Calculated properties

Within PBEsol, InGaZnO4 in R3m (+1% biaxial strain in the (0001) plane) is found to have an energy relative to the unstrained structure of 1.746 meV atom⁻¹ and an average in-plane normal stress (+ tensile, − compressive) of 2.543 GPa. Within PET-MAD-S 1.6 (machine-learned potential), Y6C3Se2S in #12 (+0.5% isotropic strain within the (001) plane) is found to have an energy relative to the unstrained structure of 0.588 meV atom⁻¹ and an average in-plane normal stress (+ tensile, − compressive) of 0.967 GPa. PbSe2 in #140 (+1.5% uniaxial strain parallel to [100]) was studied in r2SCAN, where its energy relative to the unstrained structure equals 0.435 meV atom⁻¹ and its longitudinal stress in uniaxial tension (+) or compression (−) equals 0.347 GPa. Sn2PtSe6 in #162 (-0.75% isotropic strain within the (0001) plane) was studied in rVV10, where its energy relative to the unstrained structure equals 0.991 meV atom⁻¹ and its average in-plane normal stress (+ tensile, − compressive) equals -0.823 GPa. Within GFN1-xTB (tight binding), In3P2As in #164 (-1% uniaxial strain parallel to [0001]) is found to have an energy relative to the unstrained structure of 0.215 meV atom⁻¹ and a longitudinal stress in uniaxial tension (+) or compression (−) of -0.567 GPa. ordered Sn0.3Si0.7 in #119 (+3% uniaxial strain parallel to [110]) was studied in PBEsol, where its energy relative to the unstrained structure equals 5.703 meV atom⁻¹ and its longitudinal stress in uniaxial tension (+) or compression (−) equals 2.619 GPa. LaBiO2Se in #11 (+3% [001] uniaxial strain, lateral dimensions fixed) was studied in PBEsol, where its energy relative to the unstrained structure equals 8.235 meV atom⁻¹ and its longitudinal stress in uniaxial tension (+) or compression (−) equals 4.121 GPa. CuBC4N4 in #215 (-1.6% isotropic strain within the (001) plane) was studied in PET-MAD-S 1.6 (machine-learned potential), where its energy relative to the unstrained structure equals 0.253 meV atom⁻¹ and its average in-plane normal stress (+ tensile, − compressive) equals -0.184 GPa. Within optPBE-vdW, Cu2CdSnSSe3 in #8 (+3% uniaxial strain parallel to [010]) is found to have an energy relative to the unstrained structure of 3.896 meV atom⁻¹ and a longitudinal stress in uniaxial tension (+) or compression (−) of 1.678 GPa. Within EAM (force field), Ag5Al in #123 (+1.5% [100] uniaxial strain, lateral dimensions fixed) is found to have an energy relative to the unstrained structure of 1.626 meV atom⁻¹ and a longitudinal stress in uniaxial tension (+) or compression (−) of 1.955 GPa. Within PET-OMat-S (machine-learned potential), K3HCl2 in #164 (+1.5% [11-20] uniaxial strain, lateral dimensions fixed) is found to have an energy relative to the unstrained structure of 0.492 meV atom⁻¹ and a longitudinal stress in uniaxial tension (+) or compression (−) of 0.349 GPa. Within HSE06, ordered In0.4Ga0.6As0.8Sb0.2 in #160 (+1% isotropic strain within the (0001) plane) is found to have an energy relative to the unstrained structure of 2.072 meV atom⁻¹ and an average in-plane normal stress (+ tensile, − compressive) of 1.240 GPa.